Computed values

InSbO<sub>3</sub> (R3m) was studied in LMBJ, where its effective mass of electrons equals 0.62 m0.